Computed values

- β-trisilicon tetranitride, H-Mg pair (H$_{\mathrm{i}}$–Mg$_{\mathrm{Si}}$), charge -1, atom: N with 1 H at 1.05 Å, 2 Si at 1.74 Å and 1 Mg at 2.03 Å, 1.0 Å from the defect: HSE06 ΔSCF on r²SCAN geometries (remark: such values missed their lab check) core-level N 1s binding-energy shift (relative to the same site in the perfect crystal) 0.12 eV, core-level N 1s binding-energy shift (relative to the mean over N's sites in the perfect crystal) -0.18 eV
- Si(100)-(2×1):H,OH with one of each on every dimer and all OH along the same edge of the row, N atom (in C12H33HfN4; bonded to H, 2 C and Hf) of reacted Hf(NEtMe)4 (turned into C12H33HfN4 (with H from the slab, on O)), coverage 0.42 × 10¹⁴ cm⁻²: PBEsol ΔSCF on r²SCAN+rVV10 geometries (remark: not checked against measurements; other products may be lower) core-level N 1s binding-energy shift (relative to N bonded to 2 C and Hf in gaseous Hf(NEtMe)4) 1.47 eV
- TiN(001)/m-HfO$_2$(010)/TiN(001) stack with 7.5 extra O atoms per nm², N atom (bonded to 5 Ti at 1.89 to 2.33 Å and 1 Al at 2.28 Å; bonded to the added Al; 0.3 Å into the electrode from the electrode's outer plane) at Al on N's site (in the electrode's outer plane) in a stack: LAK ΔSCF on r²SCAN geometries (remark: atoms' shifts narrowly missed their lab check; one small model of the interface; includes a wider rearrangement of the stack; atoms move off their sites) core-level N 1s binding-energy shift (relative to the same atom without the defect) 1.06 eV
- adsorbate-free Cu(111), N atom (bonded to 3 H, and to Cu of the surface) of intact adsorbed NH3, coverage 1.14 × 10¹⁴ cm⁻²: PBEsol ΔSCF on r²SCAN+rVV10 geometries (remark: not checked against measurements) core-level N 1s binding-energy shift (relative to N bonded to 3 H in gaseous NH3, after adding the adsorbate-free surface's work function) -0.65 eV